Calculations on holes in LaAsS (space group Pnma, #62) with r2SCAN+SOC (remark: The undoped crystal's own electrons and holes change the coefficient by 10 μV/K or more up to 10¹⁸ per cm³ at 300 K, up to 10¹⁹ at 600 K and up to 10²⁰ at 900 K, and the second set's often at heavier doping and lower temperature too. Those values, of which some even have their sign reversed, hang on the gap, and on giving electrons and holes the same relaxation time. r2SCAN usually makes a gap too narrow. HSE06 gives these bands a gap of 0.11 eV) yield a highest power factor over relaxation time (with a coefficient of at least 100 microvolt per K, 600 K) of 11 ×10¹⁰ W/(m K² s).